Calculations on SrIr₆Ge₃Si (P6̄m2, hexagonal) with r²SCAN yield a ρλ along the worst axis of 22.2 ×10⁻¹⁶ Ω m².